Hf3TiC2N2 [Pmm2], on the lattice of Hf3ZrC2N2 / r²SCAN / resistivity at 300 K: 18.7 μΩ cm
TaAu4 [I4/mmm] / HISS / density of states within about 0.4 eV of the Fermi level: 0.340 states/eV per atom